Calculated properties

According to r²SCAN+rVV10, the etch step *ZrF2 + *O + HF(g) + HF(g) → *ZrF2-F + *O-H + HF(g) (HF splitting its H-F bond over ZrF2 and O, with a second HF as the proton's relay) on fluorinated monoclinic ZrO2(001), with 7.5 bridging F per nm² (cell area 1.07 nm²) has a zero-point contribution to the pre-reaction co-adsorption energy of the two molecules of 0.16 eV and a ZPE correction to the reaction energy (separated reactants → separated products) of 0.10 eV.
At the r²SCAN + Landauer transport level, the fcc Cu Σ13 (320)[001] symmetric tilt GB with Ta at the boundary (occupying Cu lattice sites, 4.34 solutes per nm²) (remark: this method missed its lab check on pure metals' clean boundaries; may not be converged) shows a change in specific resistance relative to the clean grain boundary of 0.747 fΩ m², a specific resistance of 0.865 fΩ m², a mean electron reflection probability of 50.2 % and a ballistic Landauer conductance per unit area of 0.5807 ×10¹⁵ S/m².
At the r²SCAN+rVV10 level, a neutral S atom on Si's site in clean Si(001) 2×1 (2.36 nm² supercell) (remark: includes a rearrangement of the surface; the reference's carrier lies at the surface, so it depends on that one's depth) shows an average S–host bond length, fourth atomic layer, beneath a dimer row of 2.21 Å.
According to HSE06 on r²SCAN geometries, a single interstitial Au atom in a-La2O3 (charge q = +1, EF − E_VBM = Eg/2, mean of the per-cell minimum-energy sites) (remark: not checked against measurements; a learned potential made the glass; the glass settled further in some cells) has a solution energy with a gas-phase Au atom as reference of -2.08 eV.
At the DD-r²SCAN level, the H_i–C_Si complex in α-quartz SiO2 (M_tot = 0 μ_B at q = +1, M_tot = 1 μ_B at q = 0, metastable state at q = 0) (remark: one charge is never the lowest (negative U); such values missed their lab check) shows a vertical transition energy for radiative electron capture, initial charge state +1 of 1.66 eV, a vertical photoionisation energy for electron release from charge state 0 of 6.85 eV, a photon energy of vertical emission on hole capture at charge 0, if radiative of 3.73 eV and a vertical photoionisation energy for hole release from charge state +1 of 8.92 eV.
At the binary-encounter-Bethe (BEB) theory on G0W0 levels//ωB97X-D3(BJ) level, gaseous MoCp2F2 (name: bis(cyclopentadienyl)difluoromolybdenum) (remark: not checked against measurements) shows an electron-impact ionization rate constant (Maxwellian EEDF, Te = 2 eV) of 1.4e-15 m³/s, an electron-impact ionization rate constant (Maxwellian EEDF, Te = 3 eV) of 8.4e-15 m³/s, an electron-impact ionization rate constant (Maxwellian EEDF, Te = 5 eV) of 4.6e-14 m³/s and an electron-impact ionization rate constant (Maxwellian EEDF, Te = 10 eV) of 2.2e-13 m³/s.
According to r²SCAN, the Au_Ti defect in rutile (TiO2) (M_tot = 1 μ_B at q = -2, M_tot = 0 μ_B at q = -3, metastable state at q = -2) (remark: other motions may carry the capture; the carrier changes its orbital on the way; depends on the cell's size; the host also self-traps holes; a lower state was found; such barriers missed their lab check, and real ones can be far lower) has a hole capture barrier from Marcus theory (initial charge state -3) of 0.58 eV.
According to rev-vdW-DF2//r²SCAN+rVV10, the reaction Cu* + 2 Cl* + 2 SMe2(g) → Cu vacancy + CuCl2(SMe2)2(g) at a top Cu atom (originally bonded to 4 Cl) on CuCl2 surface with (001) orientation (1.67 nm² supercell) (remark: not checked against measurements; a lower magnetic state may exist; its electronic state is in doubt) has a net reaction energy per atom removed of 0.87 eV.
At the HSE06 on r²SCAN geometries level, an O atom (bonded to 4 In; 3.59 Å from the defect) at an O vacancy holding two H (charge +2; as one H on metal and a hydroxyl; the missing O was bonded to 3 In; nearest metals In at 1.9 Å, In at 2.2 Å, In at 2.7 Å, In at 3.1 Å and In at 3.3 Å) in amorphous indium-zinc oxide (5:1 In:Zn) (remark: such values missed their lab check; a learned potential made the glass) shows a ¹⁷O QCC (C_Q) of 3.41 MHz.
According to binary-encounter-Bethe (BEB) theory on G0W0 levels//ωB97X-D3(BJ), gaseous Si(NMe2)(OMe)2 (name: (dimethylamido)dimethoxosilicon) (remark: not checked against measurements) has an electron-impact total ionization cross section (TICS) at 50 eV of 19.9 Å², an electron-impact total ionization cross section (TICS) at 70 eV of 21.2 Å², an electron-impact total ionization cross section (TICS) at 100 eV of 20.8 Å², an electron-impact total ionization cross section (TICS) at 200 eV of 16.7 Å², an electron-impact total ionization cross section (TICS) at 500 eV of 9.89 Å² and an electron-impact total ionization cross section (TICS) at 1000 eV of 6.01 Å².
At the r²SCAN+rVV10//rev-vdW-DF2 level, the reaction Mo(C6H6)2* + O* → Mo(cyclo[CCHCHCHCHCH])(C6H6)* + OH* on Mo(321) (remark: the same calculation in rev-vdW-DF2 missed its lab check; an adsorbate's ring lies on the surface, and has nearly left its metal; the barrier may be far too high, as the path may not begin at the reactant's lowest pose) shows an Ea relative to separately adsorbed reactants of 1.55 eV.
According to ωB97M-V/SMD//B3LYP-D4, the aqueous cleavage of the Si-C bond of Si(OH)3-CH2F (a cluster model of a low-k film, as made or after a plasma) by OH⁻ (3 further explicit waters, etchant at 1 mol/L, associative path) (remark: this method missed its lab check) has a ΔG‡ at 25 °C (maximum rise in G from the reactants or any prior minimum) of 99.6 kJ mol⁻¹, a log₁₀(k_TST/s⁻¹) per bond (25 °C, [etchant] = 1 M) of -4.6 and a per-bond log_10(k_TST/L mol⁻¹ s⁻¹) at 25 °C in the dilute limit of -2.4.
According to transition-state theory on RPBE//r²SCAN+rVV10, the reaction GaCl2* → GaCl* + Cl* (decomposition of an adsorbed fragment; the group's Cl moves to a surface In atom that is three or more bonds from its site, and its Ga atom bonds to a surface N atom that is two bonds from its site) at two bonded surface atoms (In-H and N-GaCl2) on otherwise clean InN(10-10) (1.61 nm² cell) (remark: r2SCAN+rVV10 missed its lab check on barriers; the surface rearranged as it relaxed) has a common logarithm of the rate constant in s⁻¹ for going from the path's initial state over the barrier at 400 °C of 11.7, a common logarithm of the rate constant in s⁻¹ for going from the path's initial state over the barrier at 550 °C of 11.9 and a common logarithm of the rate constant in s⁻¹ for going from the path's initial state over the barrier at 700 °C of 12.1.
According to r²SCAN+rVV10, an isolated Mg adatom on Pt(100) has a nearest-neighbour distance to Pt at the preferred adsorption site of 2.61 Å, a zad − z_top(clean) at the lowest-energy site of 1.72 Å, a QTAIM (Bader) charge at the minimum-energy site of 1.52 e and an adatom spin moment magnitude (Hirshfeld) at the preferred adsorption site of 0.00 Bohr magnetons.
At the DD-r²SCAN level, the H_i–Mg_Hf complex in HfZrO4 in Pc, #7 (M_tot = 1 μ_B at q = +2, M_tot = 0 μ_B at q = +1, metastable state at q = +1) (remark: the host also self-traps holes; such values missed their lab check) shows a vertical photoionisation energy for hole release from charge state +2 of 2.40 eV.
According to rev-vdW-DF2, RuO4(ads) on CO-precovered Ru(10-15) with a CO areal density of 8.9 × 10^14 cm⁻² (supercell area of 1.35 nm²) (remark: the layer rearranges into a higher form than its reference, and a lower one may exist; the search may have missed a lower arrangement of the layer) has a shortest Ru_ads–Ru_surf distance of 2.61 Å, a shortest O–Ru bond length between adsorbate and surface of 1.86 Å and a maximum Ru-O bond length within the adsorbate of 2.10 Å.
According to PBE0-D3(BJ)/SMD//B3LYP-D4, splitting of Si(CH3)(OH)2–OSiH3 (a cluster mimicking low-k organosilica) at the Si–O bond by OH⁻ under aqueous conditions (associative attack at 1 molar etchant, with 2 more water molecules included explicitly) (remark: this method missed its lab check) has a ΔG‡ at 25 °C (maximum rise in G from the reactants or any prior minimum) of 60.1 kJ mol⁻¹ and a log₁₀(k_TST/s⁻¹) per bond (25 °C, [etchant] = 1 M) of 2.3.
According to r²SCAN+rVV10, a short-circuited NiSi2(001)/ZrO2(001)/NiSi2(001) capacitor with a ferroelectric Pca2_1 film and Ni-terminated electrodes (ferroelectric: 8 cation layers, single domain, electrodes: fluorite-type NiSi2 strained to the ferroelectric, interfaces: abrupt, polarization reference: cubic fluorite) (remark: the same calculation in HSE06 missed its lab check; the electrode is strained by up to 5.8%) has an electron barrier Φe at the interface with positive bound polarization charge of 2.80 eV and a depth of the valence-band maximum below the electrode Fermi level (P toward the interface) of 1.59 eV.
At the r²SCAN level, interstitial O near the monoclinic HfO2(001)/amorphous SiO2 interface (5.5 Å deep in the amorphous SiO2 measured from interface #1, number of bonds: 1 to O for charge +2 e, 2 to Si for charge -2 e) (remark: one site in one model; includes a wider rearrangement of the stack; the defect moves or rebonds away from this site; not converged with the cell's size; its depth differs with its charge; the same calculation in HSE06 missed its lab check) shows an effective correlation energy U_eff at charge state -1 of -2.24 eV.
According to r²SCAN ΔSCF on r²SCAN+rVV10 geometries, a Cl atom (bonded to Cl) of intact adsorbed Cl2 on bare (0001) β-Si3N4 (areal coverage of 0.67 per square nanometer) (remark: its lab check passed, but had no case like this; the surface is metastable, as it has a lower form; at best metastable, as a reacted form is lower; less sure, as electrons probably drifted into a level that the hole pulls down) has a binding energy Eb of the chlorine 2p3/2 level with respect to the vacuum level of the surface without adsorbates (calibrated to one measured line) of 204.39 eV.
At the r²SCAN ΔSCF level, the metal atom (of those within 4 Å) whose 1s level changes most at interstitial H (charge +1) in amorphous indium-gallium oxide (3:1 In:Ga) (remark: not checked against measurements; a learned potential made the glass; some sites include a lasting rearrangement of the glass) shows a 1σ spread of the In 3d core-level binding-energy shift over 25 sites where that atom is In of 0.30 eV.
According to binary-encounter-Bethe (BEB) theory on G0W0 levels//ωB97X-D3(BJ), gaseous NiO (name: nickel monoxide) (remark: not checked against measurements) has an electron-impact ionization rate constant (Maxwellian EEDF, Te = 2 eV) of 2e-16 m³/s, an electron-impact ionization rate constant (Maxwellian EEDF, Te = 3 eV) of 1.5e-15 m³/s, an electron-impact ionization rate constant (Maxwellian EEDF, Te = 5 eV) of 8.4e-15 m³/s and an electron-impact ionization rate constant (Maxwellian EEDF, Te = 10 eV) of 3.9e-14 m³/s.
According to TASK on r²SCAN geometries, GaAlAs2:O (P-4m2, [O] = 3.4×10²⁰ cm⁻³, 1.56% of As sites) (ordered alloy, periodic array of neutral dopants, at the undoped r2SCAN lattice, site symmetry mm2, no spin-orbit coupling) (remark: not checked against measurements; another form is close in energy, and other methods may prefer it) has a calculated mean energy of the lowest majority-spin impurity band in the gap above the valence band edge of 0.91 eV, a calculated E_min(IB, majority spin) − E_VBM for the lowest in-gap impurity band of 0.68 eV, a calculated EIB,top − E_VBM for the lowest majority-spin in-gap impurity band of 1.00 eV, an electron filling of the lowest-lying majority-spin impurity band within the bandgap of 100 %, a share on O of the lowest majority-spin impurity band in the gap of 8 % and a share on O's neighbours of the lowest majority-spin impurity band in the gap of 43 %.
At the r²SCAN level, the Ta_Ga defect in GaSb (neutral defect with 2 unpaired electrons) shows a d_Ta–Sb (4 nearest Sb) of 2.72 Å and a force constant k of the Ta–Sb stretch (4 nearest Sb atoms) of 7.9 eV/Å².